Calculated properties

SnPbO2 in Pm, superlattice with a 3 + 3 repeat by r²SCAN+rVV10 → average nearest-neighbor distance around Sn (CN = 3) 2.150 angstrom, average nearest-neighbor distance around Pb (CN = 3) 2.297 angstrom